First-principles data

We ran PET-OMAD-S (machine-learned potential) on ordered Sn$_{0.5}$Ge$_{0.5}$Si$_2$N$_4$ (Pm) (+0.8% biaxial strain in the (001) plane) and found that its energy relative to the unstrained cell is 1.400 meV/atom and its mean in-plane stress, positive in tension is 2.434 GPa. We ran DFT (PBEsol) on SnGe4SSe4 (C2/m) (+0.5% biaxial strain in the (001) plane) and found that its energy relative to the unstrained cell is 0.401 meV/atom and its mean in-plane stress, positive in tension is 0.664 GPa. When ordered MoS$_{0.5}$Se$_{0.5}$Te (P3m1) (-2% biaxial strain in the (0001) plane) is calculated with rev-vdW-DF2, the energy relative to the unstrained cell is 11.04 meV/atom and the mean in-plane stress, positive in tension is -4.106 GPa. We ran PET-OMAD-S (machine-learned potential) on Ni4 Ti3 (R-3) (+2.25% shear strain between [11-20] and [1-100]) and found that its energy relative to the unstrained cell is 0.786 meV/atom and its shear stress is 0.888 GPa. We ran DFT (PBEsol) on cubic barium titanium oxide (+0.75% shear strain between [001] and [110]) and found that its energy relative to the unstrained cell is 0.268 meV/atom and its shear stress is 0.955 GPa. We ran MACE-MPA-0 (machine-learned potential) on Ni1 Pt1 Si2 (Pmc2$_1$) (-1% uniaxial strain along [010]) and found that its energy relative to the unstrained cell is 0.615 meV/atom and its uniaxial stress, positive in tension is -1.448 GPa. We ran DFT (PBE) on ordered Hf$_{0.5}$Ti$_{0.5}$SiO$_4$ (I-4m2) (-2.4% biaxial strain in the (001) plane) (remark: doubtful) and found that its energy relative to the unstrained cell is 14.83 meV/atom. We ran PET-OMat-S (machine-learned potential) on a nanosheet of indium(II) selenide (InSe) (+2% biaxial strain in its plane) and found that its energy relative to the unstrained cell is 5.518 meV/atom and its mean in-plane stress, positive in tension is 1.171 N/m. When orthorhombic MgSiN2 (Pna21) (-3% biaxial strain in the (100) plane, other dimensions held) is calculated with SevenNet-0+D3(BJ) (machine-learned potential), the energy relative to the unstrained cell is 27.40 meV/atom and the mean in-plane stress, positive in tension is -14.73 GPa. We ran rigid-ion Morse (force field) on Ba2 O6 Sn1 Ti1 (Amm2) (+0.5% uniaxial strain along [001]) (remark: doubtful) and found that its energy relative to the unstrained cell is 0.247 meV/atom and its uniaxial stress, positive in tension is 1.165 GPa. We ran DFT (PBEsol) on ordered Mg$_{0.5}$Zn$_{0.5}$O (Pmc2$_1$) (-1% uniaxial strain along [100]) and found that its energy relative to the unstrained cell is 0.462 meV/atom and its uniaxial stress, positive in tension is -1.237 GPa. When HgZnSe2 (P3m1) (-1.2% uniaxial strain along [1-100]) is calculated with Stillinger-Weber (force field), the energy relative to the unstrained cell is 0.821 meV/atom and the uniaxial stress, positive in tension is -0.852 GPa. We ran bond-order (force field) on ordered Cd$_{0.5}$Zn$_{0.5}$Te (P3m1) (-3% uniaxial strain along [11-20]) and found that its energy relative to the unstrained cell is 3.185 meV/atom and its uniaxial stress, positive in tension is -1.192 GPa. When germanium oxide (GeO$_2$) (Pccn) (+3% biaxial strain in the (001) plane) is calculated with rigid-ion Morse (force field), the energy relative to the unstrained cell is 12.57 meV/atom and the mean in-plane stress, positive in tension is 4.298 GPa. We ran MACE-MPA-0 (machine-learned potential) on ordered YRe$_2$Si$_{0.5}$Ge$_{0.5}$C (Amm2) (-1.2% biaxial strain in the (001) plane) and found that its energy relative to the unstrained cell is 3.466 meV/atom and its mean in-plane stress, positive in tension is -2.907 GPa. We ran PET-MAD-S 1.6 (machine-learned potential) on ordered Ge$_{0.875}$Si$_{0.125}$ (R3) (+0.75% shear strain between [0001] and [1-100]) and found that its energy relative to the unstrained cell is 0.166 meV/atom and its shear stress is 0.360 GPa.